- bare α-Al2O3(0001), F atom (bonded to Si, and to Al of the surface; F-Si 1.74 Å, F-surface Al 1.84 Å) of intact adsorbed SiF4, coverage 0.73 per nm²: r2SCAN+rVV10 (remark: partly dissociated, with a bond stretched by over 18%; a bond of the surface opens) height along the surface normal, measured from the adsorbate-free slab's topmost heavy atom 1.9 angstrom
- gas-phase DEA reaction GaH₂ + e⁻ → GaH⁻ + H: ωB97M-V//ωB97X-D3(BJ) (remark: not checked against measurements) thermochemical threshold at 0 K 1.57 eV
- amorphous Si₄₂C₁₀O₆₄ cell representing H-free SiOC with 9 at.% C, one CO2 molecule, static, min.-energy site, 1 cell, d(center–nearest atom) = 2.9 Å in pristine glass, min. contact d(C···O) = 2.88 Å: r2SCAN+rVV10 (remark: the glass is a bond-switching model; for the intact gas, which may also react with the glass) atoms-in-molecules (AIM) net molecular charge -0.01 e, maximum intramolecular bond length d_max 1.174 angstrom, greatest distance moved by any atom of the glass 0.20 angstrom, strain energy of the glass network 0.01 eV
- bare TiN(100), ordered monolayer of the phosphonic acid C2H7O3P (R-PO(OH)2 → RPO3H* + ½ H2, R = ethyl), 3.74 molecules per nm², 1 per cell: r2SCAN+rVV10 on rev-vdW-DF2 geometries (remark: this kind of calculation missed its lab check; such changes were mostly too negative) work function change upon coating 0.49 eV
- perovskite SrZrO3 with 6 Ba for Sr in 8 formula units, one quasi-random cell, stress-free, space group P21/m, pseudocubic axes a ≤ b ≤ c, single domain at 0 K and fixed strain: r2SCAN+rVV10 with PBEsol's Born charges and ε∞ (remark: this method missed its lab check; its symmetry isn't settled) Tr(ε_static)/3 46.3, static dielectric constant ε0 in the a direction 48.7, static relative permittivity along the b axis 49.0, static dielectric constant along c 41.1
- aqueous H₂O₂/H₃O⁺ oxidation of the Ge-Si bond in the SiGe model cluster GeH₂(SiH₃)-SiH₃, 3 additional explicit water molecules, 1 M preassociated etchant, single-step oxidation: ωB97M-V/SMD//B3LYP-D4 (remark: this method missed its lab check) reactant complex (RC) electronic energy relative to infinitely separated reactants -23.8 kJ mol⁻¹, electronic energy change from the isolated reactants to the product complex -461.1 kJ mol⁻¹
- titanium cluster containing 3 atoms, supported on copper(100), lowest-energy 2D structure, lying flat: r2SCAN+rVV10 shortest Ti-Ti distance in the cluster 2.47 angstrom, d_min(Cu_surf) 2.47 angstrom, net Bader charge of the cluster 2.07 e, cluster-projected net spin moment, Hirshfeld scheme 4.0 Bohr magnetons, cluster–substrate binding energy excluding the relaxation of the detached cluster (positive = bound) 8.61 eV
- van der Waals stack of 4 WS₂ monolayers in AbA/CaC/BcB/CbC registry, stacking order: bottom → top, anions: uppercase: DFT (LDA) (remark: not checked against measurements; the LDA lacks long-range dispersion) interlayer E_bind (per interface) 12.29 meV Å⁻²